DFT results

Within r2SCAN, Br at the O position (BrO) in a-Si₀.₄N₀.₄O₀.₂ (average over defect sites, Fermi energy at E_v, elemental references crystalline Br₂ and isolated O₂ molecules) (remark: the same calculation in HSE06 failed its lab check in oxides; a learned potential made the glass) is found to have an E_f (q = +1) of 4.14 eV, an E_f (q = 0) of 6.07 eV and an E_f (q = -1) of 7.81 eV. amorphous Ta51Hf49 oxide was studied in r²SCAN+rVV10 (remark: a learned potential made the glass; this method failed its lab check; its conductivities tend to be low), where its AF thermal conductivity at 100 K equals 0.376 W/m·K, its AF thermal conductivity at 150 K equals 0.513 W/m·K, its AF thermal conductivity at 200 K equals 0.617 W/m·K, its AF thermal conductivity at 250 K equals 0.696 W/m·K, its AF thermal conductivity at 400 K equals 0.831 W/m·K and its AF thermal conductivity at 500 K equals 0.875 W/m·K. a-Hf₀.₅₉Al₀.₃₄Ti₀.₀₇O₁.₈₃ was studied in r²SCAN+rVV10 (remark: a learned potential made the glass; this method failed its lab check; its conductivities tend to be low), where its AF thermal conductivity at 600 K equals 1.07 W/m·K. a-Ge₅₀S₃₅Sn₁₅ was studied in r²SCAN+rVV10 (remark: a learned potential made the glass; this method failed its lab check; its conductivities tend to be low), where its κ_AF at 300 K equals 0.270 W/m·K and its thermal diffusivity κ/(ρc) at 300 K equals 0.167 mm²/s. a-Si₀.₉Ti₀.₁OxNy (N/(N+O) = 0.06) was studied in a learned potential, where its density equals 2.309 g cm⁻³, its atomic number density equals 67.169 atoms/nm³ and its average cation coordination equals 4.030. Sb on Te's site in amorphous TeO2 (mean over sites) was studied in r2SCAN (remark: the same calculation in HSE06 failed its lab check; a learned potential made the glass), where its (0/+) CTL above the VBM equals 1.69 eV, its (-/0) CTL above the VBM equals 0.54 eV and its (-/+) CTL above the VBM equals 1.11 eV. a-P₀.₁Te₀.₁Se₀.₈ was studied in r²SCAN+rVV10 (remark: a learned potential made the glass; this method failed its lab check; its conductivities tend to be low), where its κ_AF at 300 K equals 0.132 W/m·K and its thermal diffusivity κ/(ρc) at 300 K equals 0.103 mm²/s. Within r²SCAN+rVV10, amorphous Hf89Si6Ta5 oxide (remark: a learned potential made the glass) is found to have an ion-clamped dielectric constant of 4.26 and a static relative permittivity of 18.8.